DFT results

formula, space group, system, functional, result
HfZr₂Rh₂NiAl₃ (010), #38, thickness t = 12.1 Å, r2SCAN meta-GGA, mean distance to the nearest neighbour 2.578 Å; distance between the film's outermost nuclei 10.58 Å; shortest distance between two atoms 2.453 Å
Sn₅HgSe₆ (010), #12, thickness t = 6.3 Å, DFT (PBEsol), density of states within about 0.2 eV of the Fermi level 0.296 states/eV per atom
SrLaIr₂Ge₄, #38, -, PET-OMAD-S (machine-learned potential), volume 20.7 Å³ per atom
V₅Pd, #12, "Nb_V defect (site 2 of 3), site fraction 1/20", r2SCAN meta-GGA, substitution energy 0.34 eV